| formula | space group | case | theory | result |
|---|---|---|---|---|
| NO2F | No. 14 | - | r²SCAN+rVV10 | electron density of states mass 8.6 m_e; effective density of conduction states at 300 K 6.3e+20 per cm³; distance to the next conduction band 0.00 eV; hole mass 12 m_e; hole density of states mass 15 m_e; effective density of valence states at 300 K 1.5e+21 per cm³ |
| SrIrSn2 | Cmcm | - | r²SCAN | interband ε2 (3 eV) 12; interband ε2 (5 eV) 7.4 |
| YCu6Si2 | No. 123 | - | r²SCAN | states at the Fermi level per eV per atom of its element (Y 4d) 0.67; states at the Fermi level per eV per atom of its element (Cu 3d) 0.11; states at the Fermi level per eV per atom of its element (Si 3p) 0.26 |
| NaHgSb | No. 186 | - | r²SCAN+rVV10 | formation energy -0.34 eV/atom |
| Y2W2O9 | No. 14 | - | r²SCAN shifted to the HSE06 gap | refractive index at 589 nm (at 41° from c) 2.17; refractive index at 589 nm (along b) 2.20; refractive index at 589 nm (at 23° from a) 2.29 |
| LaAu5In | No. 119 | - | r²SCAN | states at the Fermi level 0.44 per eV per atom |
| ScMgZn3 | No. 63 | - | r²SCAN | interband ε2 (3 eV) 13; interband ε2 (5 eV) 6.5 |
| CeNiZn2 | No. 63 | - | r²SCAN | nearest neighbours (Ce–Ni) 2.45 Å; nearest neighbours (Ni–Zn) 2.55 Å |
| Y3Pt3In2Sn | No. 38 | 119Sn Mössbauer spectroscopy | r²SCAN | isomer shift against CaSnO3 or SnO2 (Sn) 1.68 mm/s; quadrupole splitting (Sn) 0.65 mm/s; field gradient Vzz (Sn) -7.77 ×10²¹ V/m²; field gradient's asymmetry (Sn) 0.29 |
| YbZrAs2 | No. 166 | - | r²SCAN | mean Bader charge (Yb) 1.48 e; mean Bader charge (Zr) 1.79 e; mean Bader charge (As) -1.63 e |
| GaAlBr4 | No. 52 | - | r²SCAN+rVV10 | volume 30.6 Å³/atom |
| Zr4Ru5Al | No. 123 | - | r²SCAN | field gradient Vzz (Al) -1.40 ×10²¹ V/m²; field gradient's asymmetry (Al) 0.00; quadrupole coupling size (Al) 4.98 MHz; highest NQR line (Al) 1.49 MHz |
| Ba2ZnHfSe5 | No. 36 | - | r²SCAN+rVV10 | mean electron effective mass 0.48 m_e |
| Ca4CuAg3 | No. 25 | - | r²SCAN | absorption of a small sphere in water (400 to 700 nm) 41 μm²/μm³; absorption of a small sphere in water (700 to 1350 nm) 5.9 μm²/μm³ |
| KLiMn(CO3)(PO4) | No. 4 | - | r²SCAN+U | nearest neighbours (C–O) 1.26 Å; nearest neighbours (P–O) 1.51 Å; nearest neighbours (Li–O) 1.86 Å; nearest neighbours (Mn–O) 1.89 Å; nearest neighbours (K–O) 2.67 Å |
| C7H6HgI2N2 | No. 14 | - | HSE | calculated least direct gap 3.37 eV; calculated band gap with spin-orbit coupling 3.19 eV; calculated least direct gap with spin-orbit coupling 3.21 eV |
| Mn5Pd4Au | No. 123 | - | r²SCAN | nearest neighbours (Mn–Pd) 2.71 Å; nearest neighbours (Mn–Au) 2.82 Å |
| YPd2Cu3 | No. 191 | - | r²SCAN | resistivity times mean free path along worst axis 18.3 ×10⁻¹⁶ Ω m² |
| RbMnBr2F | P4/mmm | - | r²SCAN+U+rVV10 | field gradient Vzz (F) 9.46 ×10²¹ V/m²; field gradient's asymmetry (F) 0.00 |
| V3W(PO4)6 | No. 1 | - | r²SCAN+U | sizes of spin moments (with spin-orbit coupling, V) 0.81 μB; net spin moment (with spin-orbit coupling) 3.00 μB per formula unit |
| Ca6PdIn3 | No. 11 | - | r²SCAN | mean Bader charge (Ca) 1.26 e; mean Bader charge (Pd) -2.23 e; mean Bader charge (In) -1.78 e |
| YRhAg2 | No. 139 | - | r²SCAN | nearest neighbours (Ag–Ag) 2.80 Å; nearest neighbours (Y–Rh) 2.80 Å |
| HfFeCo2B | No. 123 | - | r²SCAN | log moment slope with log volume 6.32; hydrostatic bulk modulus 193 GPa |
| C12H12N2O2 | No. 14 | - | r²SCAN+rVV10 | shear modulus 7.5 GPa; Young's modulus 19.2 GPa; Poisson ratio 0.28; density 1.52 g/cm³; hydrostatic bulk modulus 14.0 GPa; universal anisotropy index 2.0 |